DFT results

When a Ge2Se3S(101) slab in #5 is calculated with band alignment in G0W0 (on r2SCAN's bands), the G0W0 ionization potential is 6.96 eV and the electron affinity from one-shot GW is 4.05 eV.
We ran band alignment in G0W0 (on r2SCAN's bands) on a Li3SbTe3(210) slab in #33 (remark: a learned potential puts a cut that couldn't be used 0.07 J/m² lower) and found that its G0W0 ionization potential is 6.03 eV and its EA (G0W0, most stable surface) is 3.47 eV.